ZrB2 [P6/mmm], V migration by the vacancy mechanism, on Zr's site, paired with a vacancy of Zr; r2SCAN; Bader charge of V in the lowest-energy configuration: 1.24 e; μ(V) in the lowest-energy state: 0 μB; ground-state relaxation volume: -10.6 Å³; shortest V-B distance in the lowest-energy state: 2.49 Å; shortest V-Zr distance in the lowest-energy state: 3.14 Å
NiSi [Pnma], V migration by the interstitial mechanism, axes b < a < c; r2SCAN; Bader charge of V in the lowest-energy configuration: 0.92 e; μ(V) in the lowest-energy state: 0.86 μB; ground-state relaxation volume: 17.9 Å³; shortest V-Si distance in the lowest-energy state: 2.39 Å; shortest V-Ni distance in the lowest-energy state: 2.47 Å